DFT results

PBEsol run on HfZr2Ti2N5 (R3m) finished: lattice parameter a = 3.120 Å, unit-cell edge length c = 38.21 Å
MS2 run on Au3Bi (Pmmn), (100)-oriented surface, 9.3 Å film finished: E_vac − EF = 4.7 eV
rev-vdW-DF2 run on Mg3H4O5 (P-3m1) finished: computed largest spacing between adjacent energy levels near the Fermi level = 3.911 eV, computed energy gap between occupied and unoccupied states = 3.911 eV
PBEsol run on OsO2 (P4_2/mnm), (001)-oriented surface, 11.2 Å film finished: computed band gap Eg = 0.0 eV
PBE run on KMnS2 (C2/c), (001)-oriented surface, 4.9 Å film finished: largest atomic spin magnetic moment = 3.422 Bohr magnetons
MACE-MPA-0 (machine-learned potential) run on CdZn2S2Se (P3m1), In substituting for Zn (next to 3 S and 1 Se), 1 in 8 finished: substitution energy E_sub = 0.8 eV
HSE06@PBE run on SnSi2Ge3 (Pmn21), (100) surface, 8.2 Å film, hydrogen-capped finished: computed Eg^dir = 1.883 eV
PBEsol run on HfZr2Sn3N8 (C2/m) finished: Hf–neighbour distance averaged over the 6 closest atoms = 2.177 Å, Zr–neighbour distance averaged over the 6 closest atoms = 2.195 Å
PBEsol run on AgInSe2 (P4/nmm), (100)-oriented surface, 5.9 Å film finished: surface formation energy = 0.6 J m⁻²
PBEsol run on Au2PbP2 (Cmcm), Mg dopant on an Au site (Mg(Au)) (2-fold site), 1 in 12 finished: substitution energy E_sub = -0.1 eV
PBEsol run on half-Heusler ScPtBi finished: highest Gamma-point phonon wavenumber of the calculated cell = 226.1 cm⁻¹
PBEsol run on CsRbW4O12 (F-43m) finished: computed band gap Eg = 0.0 eV